compound	space group	method	result
Cs2TeI6	Fm-3m	r2SCAN+rVV10	average QTAIM charge of Cs 0.84 e; average QTAIM charge of Te 0.91 e; average QTAIM charge of I -0.43 e
C17H15N7O	P-1	r2SCAN+rVV10	average QTAIM charge of C 0.36 e; average QTAIM charge of H 0.15 e; average QTAIM charge of O -1.24 e; average QTAIM charge of N -1.01 e
cubic PbOsO3	Fd-3m, no. 227	DFT-r2SCAN	average QTAIM charge of Pb 1.04 e; average QTAIM charge of Os 2.22 e; average QTAIM charge of O -1.09 e
tetragonal HfNbMo2	P4/mmm, no. 123	DFT-r2SCAN	average QTAIM charge of Hf 1.08 e; average QTAIM charge of Nb 0.53 e; average QTAIM charge of Mo -0.81 e
trigonal CuSnAs	P3m1, no. 156	DFT-r2SCAN	average QTAIM charge of Cu -0.01 e; average QTAIM charge of Sn 0.58 e; average QTAIM charge of As -0.58 e
tetragonal Ag2Ga2Sn	P4/mbm, no. 127	DFT-r2SCAN	average QTAIM charge of Ag -0.24 e; average QTAIM charge of Ga 0.18 e; average QTAIM charge of Sn 0.11 e
Rb2HfO3	Cmcm	DFT-r2SCAN	average QTAIM charge of Rb 0.84 e; average QTAIM charge of Hf 2.52 e; average QTAIM charge of O -1.40 e
monoclinic Y3Ir2Sn4	C2/m, no. 12	DFT-r2SCAN	average QTAIM charge of Y 1.63 e; average QTAIM charge of Ir -1.39 e; average QTAIM charge of Sn -0.53 e
rhombohedral Mn2TiSnO6	R3, no. 146	r2SCAN+U	average QTAIM charge of Mn 1.53 e; average QTAIM charge of Ti 2.40 e; average QTAIM charge of Sn 2.56 e; average QTAIM charge of O -1.34 e
cubic PdCu4Sb	F-43m, no. 216	DFT-r2SCAN	average QTAIM charge of Pd -0.26 e; average QTAIM charge of Cu 0.00 e; average QTAIM charge of Sb 0.26 e
K2V3O8	P4bm	r2SCAN+U	average QTAIM charge of K 0.89 e; average QTAIM charge of V 2.22 e; average QTAIM charge of O -1.06 e
Fe6B2P	Immm	DFT-r2SCAN	average QTAIM charge of Fe 0.37 e; average QTAIM charge of B -0.68 e; average QTAIM charge of P -0.89 e